## WAs in I41md, #109, on the lattice of WP
LDA+SOC results
theoretical band gap: 0.00 eV

## Fe2P-type palladium silicide
HISS results
theoretical band gap: 0.00 eV
lab value: band gap 0 eV (a metal, no gap)

## Ta3MnO8 in Cm, #8
PBEsol+DMFT results
remark: not the ground state
theoretical band gap: 0.00 eV

## PbBi2ZrO6 in R3, #146, on the lattice of CaBi2ZrO6
HLE16 results
theoretical band gap: 3.30 eV

## TaNbSn4 in I422, +4.5% biaxial strain in the (110) plane
r2SCAN results
theoretical band gap: 0.00 eV

## LaAlSi2 in P-3m1, #164
HISS results
theoretical band gap: 0.00 eV

## C16H12N8Se2 in P-1, #2
r2SCAN+D3(BJ) results
theoretical band gap: 2.10 eV

## RhPt2AlGa in Cmmm, #65, +2.4% biaxial strain in the (100) plane
SG4 results
theoretical band gap: 0.00 eV

## Ba2PbZr2O7 in I4/mmm, #139, at 10 GPa
HSE06 results
theoretical band gap: 4.94 eV

## Ru5Ge in Cmmm, #65, +4.5% shear strain between [001] and [100]
optPBE-vdW results
theoretical band gap: 0.00 eV

## C18H12Cl4 in P-1, #2
HSE06+D3(BJ) results
remark: doubtful: the cell isn't fully relaxed
theoretical band gap: 2.08 eV

## CaGaAsO in P63mc, #186, +1.5% shear strain between [0001] and [1-100]
HISS results
theoretical band gap: 2.83 eV

## C8H6Te2 in P21/c, #14, at 1.5 GPa
PBE0-1/3 results
theoretical band gap: 3.62 eV

## CuS2C2O6F6 in P-1, #2
PBE0 results
theoretical band gap: 4.03 eV

## La2TaNbO8 in P-1, on the lattice of Lu2TaNbO8
r2SCAN results
theoretical band gap: 4.15 eV

## CdGeIn2O5 in P3m1, on the lattice of CdGeGa2O5
revM11 results
theoretical band gap: 6.43 eV